A surface Rh atom (bonded to 9 Rh, and to C of the adsorbate; 0.1 Å above the adsorbate-free surface's top heavy atom) beside the adsorbed product of the step ZnEt2 → ZnEt* + Et* on bare Rh(111) (coverage 1.01 per nm²) was studied in r²SCAN ΔSCF on r²SCAN+rVV10 geometries (remark: its lab check passed, but had no case like this; the product may have lower forms), where its binding energy Eb of the rhodium 3d5/2 level with respect to the Fermi energy after calibration to one experimental line equals 307.10 eV, its ΔEB(Rh 3d5/2) relative to the substrate line equals -0.12 eV, its initial-state component of the Rh 3d5/2 binding energy shift with respect to the substrate line equals -0.37 eV and its final-state relaxation term in BE(Rh 3d5/2) − BE(substrate Rh 3d5/2) equals 0.25 eV.